Relaxed structures from a DFT study of RhF6 adsorbed on Si-terminated MnP-type RhSi(011) (axes b < a < c) precovered with 7.6 Cl per nm²

They can include metastable forms and reference structures, such as a clean host or a free molecule. Learned potentials proposed many of the starting structures, and made any amorphous part.

A slab (Cl12F6Rh49Si48, net moment 0.7 μB), relaxed in rev-vdW-DF2 with the first 48 atoms held:
115
Lattice="13.2151 0 0 -5.5688 11.9845 0 0 0 25" pbc="T T F"
Si 12.645 1.027 6
Si 5.431 1.414 6
Si 7.949 4.023 6
Si 0.735 4.41 6
Si 3.253 7.019 6
Si 9.255 7.406 6
Si -1.443 10.016 6
Si 4.559 10.403 6
Rh 10.353 0.718 6.726
Rh 1.421 2.201 6.726
Rh 5.657 3.714 6.726
Rh 9.94 5.197 6.726
Rh 0.961 6.71 6.726
Rh 5.244 8.194 6.726
Rh -3.735 9.707 6.726
Rh 0.548 11.19 6.726
Rh 3.475 0.243 6.992
Rh 7.711 1.756 6.992
Rh -1.221 3.239 6.992
Rh 3.015 4.752 6.992
Rh 7.298 6.235 6.992
Rh -1.681 7.748 6.992
Rh 2.602 9.231 6.992
Rh 6.838 10.744 6.992
Si 3.701 2.543 7.718
Si 9.702 2.93 7.718
Si -0.995 5.539 7.718
Si 5.006 5.926 7.718
Si 7.524 8.535 7.718
Si 0.31 8.922 7.718
Si 2.828 11.531 7.718
Si -4.386 11.918 7.718
Si 0.161 2.173 8.795
Si 6.162 2.559 8.795
Si 8.68 5.169 8.795
Si 1.466 5.556 8.795
Si 3.984 8.165 8.795
Si -3.23 8.552 8.795
Si -0.712 11.161 8.795
Si 5.289 11.548 8.795
Rh 6.848 0.35 9.521
Rh 11.084 1.863 9.521
Rh 2.152 3.346 9.521
Rh 6.388 4.859 9.521
Rh -2.544 6.343 9.521
Rh 1.692 7.856 9.521
Rh 5.975 9.339 9.521
Rh -3.004 10.852 9.521
Rh -0.445 4.408 9.729
Rh 3.754 5.941 9.732
Rh 4.237 1.407 9.805
Rh 8.444 2.938 9.797
Rh 8.052 7.399 9.79
Rh -0.942 8.93 9.796
Rh 3.363 10.397 9.79
Rh 7.564 11.909 9.758
Si 9.111 0.737 10.519
Si 1.948 1.069 10.522
Si 4.404 3.729 10.491
Si 10.488 4.067 10.47
Si -0.284 6.706 10.511
Si 5.766 7.058 10.525
Si 8.23 9.717 10.512
Si 1.085 10.062 10.516
Si 5.678 0.42 11.617
Si 11.665 0.847 11.649
Si 6.928 3.792 11.607
Si 9.455 6.406 11.587
Si 2.245 6.756 11.607
Si 4.777 9.38 11.601
Si -2.444 9.82 11.606
Si 0.958 3.407 11.688
Rh -1.38 3.162 12.187
Rh 3.011 4.56 12.193
Rh 3.369 0.11 12.346
Rh 7.663 1.588 12.34
Rh 7.164 6.082 12.308
Rh -1.785 7.585 12.298
Rh 2.47 9.075 12.282
Rh 6.766 10.582 12.269
Rh 0.71 1.137 12.455
Rh 5.017 2.613 12.503
Rh 9.211 4.152 12.471
Rh 0.301 5.617 12.472
Rh 4.519 7.146 12.508
Rh 8.826 8.618 12.499
Rh -0.164 10.141 12.509
Rh 4.139 11.575 12.461
Si -1.948 5.233 13.239
Si 9.95 1.984 13.31
Si 2.709 2.335 13.316
Si 0.444 7.931 13.251
Si -4.25 10.947 13.316
Si 5.081 4.955 13.37
Si 6.591 8.232 13.361
Si 1.925 11.234 13.354
Cl 6.404 1.99 14.412
Cl 8.064 5.111 14.392
Cl -2.978 7.943 14.403
Cl 3.212 8.026 14.394
Cl 5.505 10.93 14.361
Cl -1.331 11.125 14.418
F 0.943 4.966 14.509
F -1.866 5.265 14.9
F 0.322 7.798 14.908
Cl 2.456 2.424 15.344
Cl 10.152 2.015 15.355
Cl 4.938 4.97 15.415
Cl 6.643 8.132 15.415
Cl -4.433 11.072 15.362
Cl 1.977 11.111 15.409
Rh -0.027 5.874 15.992
F -0.246 4.228 16.839
F 1.585 6.281 16.832
F -1.08 6.816 17.219

A slab (Cl12F6Rh49Si48, net moment 0.7 μB), relaxed in rev-vdW-DF2 with the first 48 atoms held:
115
Lattice="13.2151 0 0 -5.5688 11.9845 0 0 0 25" pbc="T T F"
Si 12.645 1.027 6
Si 5.431 1.414 6
Si 7.949 4.023 6
Si 0.735 4.41 6
Si 3.253 7.019 6
Si 9.255 7.406 6
Si -1.443 10.016 6
Si 4.559 10.403 6
Rh 10.353 0.718 6.726
Rh 1.421 2.201 6.726
Rh 5.657 3.714 6.726
Rh 9.94 5.197 6.726
Rh 0.961 6.71 6.726
Rh 5.244 8.194 6.726
Rh -3.735 9.707 6.726
Rh 0.548 11.19 6.726
Rh 3.475 0.243 6.992
Rh 7.711 1.756 6.992
Rh -1.221 3.239 6.992
Rh 3.015 4.752 6.992
Rh 7.298 6.235 6.992
Rh -1.681 7.748 6.992
Rh 2.602 9.231 6.992
Rh 6.838 10.744 6.992
Si 3.701 2.543 7.718
Si 9.702 2.93 7.718
Si -0.995 5.539 7.718
Si 5.006 5.926 7.718
Si 7.524 8.535 7.718
Si 0.31 8.922 7.718
Si 2.828 11.531 7.718
Si -4.386 11.918 7.718
Si 0.161 2.173 8.795
Si 6.162 2.559 8.795
Si 8.68 5.169 8.795
Si 1.466 5.556 8.795
Si 3.984 8.165 8.795
Si -3.23 8.552 8.795
Si -0.712 11.161 8.795
Si 5.289 11.548 8.795
Rh 6.848 0.35 9.521
Rh 11.084 1.863 9.521
Rh 2.152 3.346 9.521
Rh 6.388 4.859 9.521
Rh -2.544 6.343 9.521
Rh 1.692 7.856 9.521
Rh 5.975 9.339 9.521
Rh -3.004 10.852 9.521
Rh 4.243 1.414 9.737
Rh 8.073 7.412 9.745
Rh 8.44 2.922 9.758
Rh -0.457 4.402 9.798
Rh 3.754 5.925 9.797
Rh -0.95 8.927 9.775
Rh 3.367 10.395 9.793
Rh 7.578 11.924 9.799
Si 9.113 0.725 10.499
Si 1.968 1.074 10.491
Si 4.424 3.718 10.524
Si 10.473 4.054 10.518
Si -0.292 6.715 10.505
Si 5.792 7.061 10.491
Si 8.239 9.714 10.519
Si 1.08 10.053 10.513
Si 5.613 0.383 11.599
Si 11.657 0.799 11.602
Si 0.989 3.404 11.614
Si 9.453 6.372 11.646
Si 2.273 6.776 11.592
Si 4.815 9.384 11.611
Si -2.446 9.826 11.636
Si 6.969 3.836 11.655
Rh 3.301 0.155 12.206
Rh 7.648 1.581 12.236
Rh 7.137 6.142 12.207
Rh -1.329 3.085 12.318
Rh 2.965 4.58 12.344
Rh -1.754 7.577 12.271
Rh 2.496 9.07 12.299
Rh 6.779 10.572 12.327
Rh 0.708 1.161 12.491
Rh 5.018 2.578 12.468
Rh 9.248 4.134 12.466
Rh 0.316 5.608 12.499
Rh 4.537 7.149 12.501
Rh 8.84 8.583 12.472
Rh -0.167 10.133 12.473
Rh 4.139 11.592 12.495
Si 0.462 7.932 13.23
Si 1.885 11.237 13.248
Si 9.835 1.938 13.307
Si 5.258 4.955 13.316
Si -1.948 5.236 13.348
Si -4.174 10.961 13.331
Si 2.81 2.224 13.364
Si 6.635 8.195 13.372
Cl 6.372 1.749 14.349
Cl -0.458 2.113 14.397
Cl 1.716 4.997 14.42
Cl -2.973 7.939 14.362
Cl 3.333 8.117 14.403
Cl 5.521 10.95 14.405
F -1.008 10.5 14.505
F 0.414 8.028 14.891
F 1.834 11.06 14.905
Cl 9.622 2.017 15.355
Cl 2.909 2.128 15.41
Cl 5.431 4.865 15.362
Cl -1.924 5.149 15.405
Cl 6.718 8.123 15.423
Cl -4.078 10.926 15.375
Rh 0.219 9.966 15.984
F -1.188 9.1 16.847
F -0.059 11.605 16.826
F 1.515 9.381 17.202

A slab (Cl12F6Rh49Si48, net moment 0.6 μB), relaxed in rev-vdW-DF2 with the first 48 atoms held:
115
Lattice="13.2151 0 0 -5.5688 11.9845 0 0 0 25" pbc="T T F"
Si 12.645 1.027 6
Si 5.431 1.414 6
Si 7.949 4.023 6
Si 0.735 4.41 6
Si 3.253 7.019 6
Si 9.255 7.406 6
Si -1.443 10.016 6
Si 4.559 10.403 6
Rh 10.353 0.718 6.726
Rh 1.421 2.201 6.726
Rh 5.657 3.714 6.726
Rh 9.94 5.197 6.726
Rh 0.961 6.71 6.726
Rh 5.244 8.194 6.726
Rh -3.735 9.707 6.726
Rh 0.548 11.19 6.726
Rh 3.475 0.243 6.992
Rh 7.711 1.756 6.992
Rh -1.221 3.239 6.992
Rh 3.015 4.752 6.992
Rh 7.298 6.235 6.992
Rh -1.681 7.748 6.992
Rh 2.602 9.231 6.992
Rh 6.838 10.744 6.992
Si 3.701 2.543 7.718
Si 9.702 2.93 7.718
Si -0.995 5.539 7.718
Si 5.006 5.926 7.718
Si 7.524 8.535 7.718
Si 0.31 8.922 7.718
Si 2.828 11.531 7.718
Si -4.386 11.918 7.718
Si 0.161 2.173 8.795
Si 6.162 2.559 8.795
Si 8.68 5.169 8.795
Si 1.466 5.556 8.795
Si 3.984 8.165 8.795
Si -3.23 8.552 8.795
Si -0.712 11.161 8.795
Si 5.289 11.548 8.795
Rh 6.848 0.35 9.521
Rh 11.084 1.863 9.521
Rh 2.152 3.346 9.521
Rh 6.388 4.859 9.521
Rh -2.544 6.343 9.521
Rh 1.692 7.856 9.521
Rh 5.975 9.339 9.521
Rh -3.004 10.852 9.521
Rh 8.453 2.956 9.738
Rh 4.236 1.4 9.755
Rh -0.466 4.407 9.79
Rh 3.752 5.94 9.802
Rh 8.061 7.405 9.797
Rh -0.953 8.917 9.768
Rh 3.365 10.395 9.807
Rh 7.574 11.932 9.795
Si 9.095 0.741 10.485
Si 1.967 1.071 10.495
Si 4.399 3.727 10.504
Si 10.469 4.067 10.516
Si -0.292 6.724 10.524
Si 5.782 7.061 10.528
Si 8.216 9.723 10.504
Si 1.083 10.062 10.521
Si 11.609 0.811 11.606
Si 0.934 3.439 11.581
Si 6.941 3.782 11.649
Si 9.489 6.397 11.605
Si 2.25 6.841 11.616
Si 4.783 9.394 11.612
Si -2.433 9.817 11.6
Si 5.689 0.449 11.669
Rh 7.706 1.588 12.197
Rh 3.354 0.16 12.26
Rh -1.346 3.095 12.311
Rh 2.92 4.601 12.316
Rh 7.188 6.093 12.301
Rh -1.758 7.603 12.302
Rh 6.756 10.58 12.326
Rh 4.983 2.641 12.44
Rh 2.491 9.116 12.356
Rh -0.174 10.14 12.432
Rh 0.683 1.162 12.463
Rh 9.226 4.151 12.494
Rh 0.312 5.643 12.512
Rh 4.532 7.139 12.518
Rh 8.826 8.606 12.467
Rh 4.133 11.608 12.492
Si 2.719 2.3 13.211
Si -4.235 10.965 13.201
Si 5.147 4.921 13.336
Si 0.445 7.981 13.339
Si 1.836 11.362 13.312
Si 9.767 1.967 13.372
Si -1.923 5.255 13.353
Si 6.603 8.236 13.357
F -1.407 11.5 14.278
Cl -0.458 2.118 14.397
Cl 1.696 4.91 14.417
Cl 8.058 5.146 14.392
Cl -2.983 8.08 14.389
Cl 3.367 8.14 14.426
Cl 5.512 10.988 14.404
F 2.769 2.117 14.864
F -4.09 11.008 14.86
Cl 1.577 11.487 15.335
Cl 9.663 1.986 15.423
Cl 5.052 4.71 15.383
Cl -1.881 5.188 15.407
Cl 0.28 8.101 15.381
Cl 6.693 8.166 15.413
Rh 3.09 0.147 15.876
F 4.57 1.027 16.592
F -2.13 10.492 16.699
F 1.906 0.745 17.195

A slab (Cl12F6Rh49Si48, net moment 2.1 μB), relaxed in rev-vdW-DF2 with the first 48 atoms held:
115
Lattice="13.2151 0 0 -5.5688 11.9845 0 0 0 25" pbc="T T F"
Si 12.645 1.027 6
Si 5.431 1.414 6
Si 7.949 4.023 6
Si 0.735 4.41 6
Si 3.253 7.019 6
Si 9.255 7.406 6
Si -1.443 10.016 6
Si 4.559 10.403 6
Rh 10.353 0.718 6.726
Rh 1.421 2.201 6.726
Rh 5.657 3.714 6.726
Rh 9.94 5.197 6.726
Rh 0.961 6.71 6.726
Rh 5.244 8.194 6.726
Rh -3.735 9.707 6.726
Rh 0.548 11.19 6.726
Rh 3.475 0.243 6.992
Rh 7.711 1.756 6.992
Rh -1.221 3.239 6.992
Rh 3.015 4.752 6.992
Rh 7.298 6.235 6.992
Rh -1.681 7.748 6.992
Rh 2.602 9.231 6.992
Rh 6.838 10.744 6.992
Si 3.701 2.543 7.718
Si 9.702 2.93 7.718
Si -0.995 5.539 7.718
Si 5.006 5.926 7.718
Si 7.524 8.535 7.718
Si 0.31 8.922 7.718
Si 2.828 11.531 7.718
Si -4.386 11.918 7.718
Si 0.161 2.173 8.795
Si 6.162 2.559 8.795
Si 8.68 5.169 8.795
Si 1.466 5.556 8.795
Si 3.984 8.165 8.795
Si -3.23 8.552 8.795
Si -0.712 11.161 8.795
Si 5.289 11.548 8.795
Rh 6.848 0.35 9.521
Rh 11.084 1.863 9.521
Rh 2.152 3.346 9.521
Rh 6.388 4.859 9.521
Rh -2.544 6.343 9.521
Rh 1.692 7.856 9.521
Rh 5.975 9.339 9.521
Rh -3.004 10.852 9.521
Rh 4.251 1.42 9.734
Rh 8.451 2.939 9.792
Rh -0.455 4.408 9.792
Rh 3.757 5.929 9.792
Rh 8.059 7.388 9.772
Rh -0.949 8.929 9.755
Rh 3.36 10.396 9.804
Rh 7.573 11.925 9.8
Si 9.095 0.727 10.52
Si 1.969 1.074 10.471
Si 4.412 3.715 10.513
Si 10.486 4.068 10.514
Si -0.303 6.734 10.512
Si 5.79 7.062 10.514
Si 8.236 9.71 10.516
Si 1.068 10.056 10.556
Si 5.636 0.367 11.638
Si 11.63 0.811 11.606
Si 0.965 3.387 11.597
Si 6.938 3.797 11.602
Si 9.518 6.419 11.62
Si 2.277 6.791 11.59
Si 4.809 9.409 11.606
Si -2.409 9.825 11.652
Rh 3.31 0.166 12.178
Rh 7.625 1.579 12.29
Rh -1.347 3.099 12.315
Rh 2.94 4.568 12.301
Rh 7.2 6.098 12.284
Rh -1.686 7.586 12.282
Rh 2.516 9.073 12.327
Rh 6.776 10.589 12.333
Rh 8.851 8.614 12.437
Rh 0.693 1.159 12.472
Rh 5.009 2.613 12.489
Rh 9.209 4.141 12.47
Rh 0.334 5.591 12.464
Rh 4.556 7.144 12.503
Rh -0.148 10.124 12.532
Rh 4.132 11.606 12.506
Si 9.813 1.969 13.349
Si 5.135 4.952 13.348
Si -1.913 5.278 13.309
Si 0.511 7.91 13.278
Si 6.627 8.254 13.321
Si -4.157 10.967 13.257
Si 2.794 2.189 13.365
Si 1.883 11.225 13.374
Cl 6.374 1.926 14.384
Cl -0.454 2.124 14.39
Cl 1.696 4.931 14.387
Cl 8.077 5.146 14.374
F -2.845 8.107 14.353
Cl 3.373 8.11 14.413
Cl 5.542 10.978 14.409
F -1.166 10.208 14.594
F 0.467 7.857 14.883
F -4.09 10.903 14.865
Cl 2.848 2.016 15.413
Cl 9.703 1.996 15.405
Cl 5.034 4.956 15.405
Cl -1.916 5.365 15.358
Cl 6.853 8.183 15.365
Cl 1.858 11.076 15.423
Rh -2.082 9.091 15.909
F -3.048 7.997 17.051
F -1.31 10.075 17.284

A slab (Cl12Rh48Si48), relaxed in rev-vdW-DF2 with the first 48 atoms held:
108
Lattice="13.2151 0 0 -5.5688 11.9845 0 0 0 25" pbc="T T F"
Si 12.645 1.027 6
Si 5.431 1.414 6
Si 7.949 4.023 6
Si 0.735 4.41 6
Si 3.253 7.019 6
Si 9.255 7.406 6
Si -1.443 10.016 6
Si 4.559 10.403 6
Rh 10.353 0.718 6.726
Rh 1.421 2.201 6.726
Rh 5.657 3.714 6.726
Rh 9.94 5.197 6.726
Rh 0.961 6.71 6.726
Rh 5.244 8.194 6.726
Rh -3.735 9.707 6.726
Rh 0.548 11.19 6.726
Rh 3.475 0.243 6.992
Rh 7.711 1.756 6.992
Rh -1.221 3.239 6.992
Rh 3.015 4.752 6.992
Rh 7.298 6.235 6.992
Rh -1.681 7.748 6.992
Rh 2.602 9.231 6.992
Rh 6.838 10.744 6.992
Si 3.701 2.543 7.718
Si 9.702 2.93 7.718
Si -0.995 5.539 7.718
Si 5.006 5.926 7.718
Si 7.524 8.535 7.718
Si 0.31 8.922 7.718
Si 2.828 11.531 7.718
Si -4.386 11.918 7.718
Si 0.161 2.173 8.795
Si 6.162 2.559 8.795
Si 8.68 5.169 8.795
Si 1.466 5.556 8.795
Si 3.984 8.165 8.795
Si -3.23 8.552 8.795
Si -0.712 11.161 8.795
Si 5.289 11.548 8.795
Rh 6.848 0.35 9.521
Rh 11.084 1.863 9.521
Rh 2.152 3.346 9.521
Rh 6.388 4.859 9.521
Rh -2.544 6.343 9.521
Rh 1.692 7.856 9.521
Rh 5.975 9.339 9.521
Rh -3.004 10.852 9.521
Rh -0.454 4.395 9.718
Rh 3.743 5.931 9.707
Rh -0.945 8.944 9.749
Rh 3.372 10.407 9.737
Rh 4.239 1.403 9.792
Rh 8.445 2.934 9.792
Rh 8.052 7.385 9.758
Rh 7.563 11.91 9.751
Si 9.111 0.729 10.518
Si 1.95 1.069 10.516
Si 4.416 3.722 10.471
Si 10.484 4.087 10.48
Si -0.293 6.724 10.492
Si 5.767 7.059 10.494
Si 8.23 9.707 10.503
Si 1.076 10.064 10.484
Si 5.674 0.406 11.619
Si 6.947 3.785 11.6
Si 4.746 9.39 11.636
Si 11.664 0.87 11.654
Si 0.947 3.42 11.707
Si 9.532 6.468 11.66
Si 2.266 6.801 11.69
Si -2.43 9.784 11.662
Rh -1.386 3.196 12.212
Rh 3.011 4.571 12.151
Rh 2.438 9.14 12.178
Rh 3.363 0.12 12.33
Rh 7.651 1.58 12.335
Rh 7.186 6.102 12.262
Rh -1.655 7.592 12.258
Rh 6.758 10.594 12.256
Rh 0.708 1.137 12.446
Rh 0.316 5.613 12.419
Rh 4.545 7.142 12.445
Rh 5.019 2.63 12.508
Rh 9.2 4.159 12.456
Rh 8.813 8.641 12.462
Rh -0.144 10.151 12.523
Rh 4.139 11.603 12.472
Si 9.932 2.007 13.3
Si 2.702 2.358 13.282
Si 5.08 4.954 13.311
Si -1.936 5.334 13.286
Si 0.561 7.927 13.292
Si 6.551 8.243 13.293
Si -4.244 10.928 13.301
Si 1.943 11.191 13.368
Cl 6.389 1.97 14.418
Cl 8.01 5.111 14.356
Cl 5.523 10.931 14.361
Cl -1.337 11.112 14.416
Cl 2.344 2.534 15.312
Cl -1.968 5.499 15.346
Cl 0.954 7.669 15.308
Cl 10.116 2.007 15.357
Cl 4.846 5.114 15.358
Cl 6.706 8.123 15.353
Cl -4.402 11.011 15.363
Cl 2.037 11.104 15.428
